DFT results

When the etch step (*O)3SiF + CH3F(g) → (*O)2SiF2 + *OCH3 (CH3F breaking the Si-O back bond) on amorphous SiO2 with 4.1 F per nm² (at the Si that starts bonded to F at 1.56, O at 1.61, O at 1.62 and O at 1.64 Å, whose 1.61 Å bond breaks, 1.45 nm² cell) is calculated with HSE06-D3(BJ)//r2SCAN+rVV10 (remark: one edge is a state of the slab's back; one patch of a glass that a learned potential made; one site of one small amorphous model; other bonds change too; the surface is metastable, as it has a lower form), the calculated band gap of the thin slab with adsorbed products, including surface states is 7.12 eV.
When the etch step (*N)3Si(OH) + H2O(g) + H2O(g) → (*N)2Si(OH)2 + *NH + H2O(g) (H2O breaking the Si-N back bond, with a second H2O as the proton's relay) on a-Si₃N₄ with 4.3 NH₂/nm² and 4.3 NH/nm² (cleavage of the 1.78 Å bond of the Si initially coordinated by O at 1.65 Å and N at 1.73, 1.78 and 1.79 Å, cell area 1.16 nm²) is calculated with HSE06-D3(BJ)//r2SCAN+rVV10 (remark: its edge-sharing tetrahedra may be unusually reactive; one patch of a glass that a learned potential made; one site of one small amorphous model; the surface is metastable, as it has a lower form), the calculated band gap Eg of the thin slab after reaction (surface states included, any gas-phase product removed) is 4.62 eV, the highest occupied energy level of the slab relative to vacuum after the reaction step and removal of any gaseous product is -5.79 eV and the position of the slab's lowest empty electronic level after the step and loss of any gaseous product (vacuum level set to zero) is -1.17 eV.
We ran HSE06-D3(BJ)//r2SCAN+rVV10 on the etch step (*Si)(*SiH)2Si(NH2) + HF(g) → (*Si)(*SiH)SiF(NH2) + *SiH2 (HF breaking the Si-Si chain bond) on H-covered Si(110) with one adatom bound to each topmost Si (cell area 1.25 nm²) (remark: its k-points omit Γ, so the gap may be too wide) and found that its calculated energy gap Eg of the thin slab with its surface states prior to the reaction is 2.50 eV, its energy of the highest occupied state of the initial slab, referenced to vacuum is -5.50 eV, its lowest unoccupied orbital energy of the initial slab on the absolute vacuum scale is -3.00 eV, its calculated thin-slab energy gap at the reaction saddle point, taking surface states into account is 2.48 eV and its calculated band gap of the thin slab with adsorbed products, including surface states is 2.47 eV.